Calculated properties

Compound  Space group  Theory  Cohesive energy by the RPA [eV per atom]
cobalt phosphide Co₂P  Fm3̄m  the RPA on formation and cohesion (on r2SCAN's orbitals)  4.34
ZrNbCN  P4/nmm  the RPA on formation and cohesion (on r2SCAN's orbitals)  7.44
MnFeCoSi  F-43m  the RPA on formation and cohesion (on r2SCAN's orbitals)  4.12